DFT results

At the PBEsol ΔSCF on r2SCAN+rVV10 geometries level, a Si atom (bonded to H, and to 3 W of the surface) of intact adsorbed Si2H6 on clean (110) surface of tungsten (at a coverage of 0.88/nm²) (remark: not checked against measurements; partly dissociated, with a bond stretched by over 18%; at best metastable, as a reacted form is lower) shows a work-function-corrected Si 2p3/2 BE shift (adsorbate-free surface Φ added) relative to Si bonded to 3 H and Si in gas-phase Si₂H₆ of -1.68 eV. At the ωB97X-D3(BJ) level, the gas-phase ligand exchange TaHBr4 + BH3 → TaH2Br3 + BH2Br shows a ΔSr(T = 298 K, P = 1 bar) of 20.5 J/(mol K) and a ZPE correction to ΔH_rxn of 2.5 kJ mol⁻¹.